Simulation summary

Within LDA, tetragonal W2InAgO8 in I-4 is found to have a m_e* of 0.74 m_e.

Within revTPSS, orthorhombic CdCaAsBr in Pmm2 is found to have a m_e* of 0.24 m_e.

Within RPBE, orthorhombic NbBa2ScO6 in Amm2 (lattice fixed to that of ScPb2NbO6) (remark: doubtful) is found to have a m_e* of 1.69 m_e.

Within PBE, tetragonal RbCsGe2Br6 in P4/mmm is found to have a m_e* of 0.14 m_e.

Within r2SCAN, tetragonal Ga2InP3 in I-4m2 (uniaxial strain ε = -3.6% along [100]) is found to have a m_e* of 0.20 m_e.

Within rev-vdW-DF2, β-quartz SiO2 is found to have a m_e* of 0.53 m_e. In experiments on SiO2 (amorphous), the electron mass is 0.5 m_e (film, tunnelling effective mass, thermally grown thin oxide, Fowler-Nordheim tunnelling).

Within PBEsol, wurtzite AlSb is found to have a m_e* of 0.15 m_e. Experimentally, AlSb (F-43m) has an electron mass of 0.39 m_e (300 K).

YGa2Al3N6 in Cm was studied in PBE, where its m_e* equals 0.24 m_e.

Al2GaAs3 in Imm2 was studied in PBEsol (remark: doubtful), where its m_e* equals 0.33 m_e.

HfSiC2 in P3m1 was studied in PBEsol, where its m_e* equals 0.58 m_e.

trigonal HfSi7C8 in P3m1 was studied in GFN1-xTB (tight binding) (remark: doubtful), where its m_e* equals 5.60 m_e.

Li2TaNbO6 in C2 (+3.6% uniaxial strain along [010], other dimensions held) was studied in PBEsol (remark: doubtful), where its m_e* equals 2.77 m_e.

Within vdW-DF-C09, ScAgBr4 in P2/m (-2.4% uniaxial strain along [001]) (remark: doubtful) is found to have a m_e* of 1.43 m_e.

Within PBE, monoclinic Bi2AuAgK4 in C2/m is found to have a m_e* of 0.20 m_e.

Within PBE, rhombohedral Mg3PbS4 in R3m is found to have a m_e* of 0.81 m_e.

triclinic MoWTeSe3 in P1 (uniaxial strain ε = +1% along [001]) was studied in GLLB-SC, where its m_e* equals 0.69 m_e.